Task: estimate the PBEsol result for YCuOTe [P4/nmm] (remark: doubtful: two programs disagree under PBEsol).
Answer: birefringence (extraordinary less ordinary index) -0.242

Task: estimate the PBEsol result for HfThSi2O8 [I-4m2].
Answer: birefringence (extraordinary less ordinary index) 0.060

Q: What does PBEsol give for TlSbTeO6 [P312] (remark: doubtful: two programs disagree under PBEsol)?
A: The birefringence (extraordinary less ordinary index) is -0.068.

Q: What does PBEsol give for ordered MgTe0.25Se0.75 [P6_3mc]?
A: The birefringence (extraordinary less ordinary index) is 0.040.

Q: What does PBEsol give for K4Li4Se3S [I4mm]?
A: The birefringence (extraordinary less ordinary index) is -0.046.

Q: What does PBEsol give for δ-TaNO (+1.5% biaxial strain parallel to (001)) (remark: doubtful: two programs disagree under PBEsol)?
A: The birefringence (extraordinary less ordinary index) is -0.140.

Q: What does PBEsol give for Zn2SiS4 [Fd-3m]?
A: The birefringence (extraordinary less ordinary index) is 0.000.

Task: estimate the r2SCAN result for CsSbCl6 [R-3] (+1.2% biaxial strain parallel to (0001)) (remark: doubtful: two programs disagree under PBEsol).
Answer: birefringence (extraordinary less ordinary index) 0.030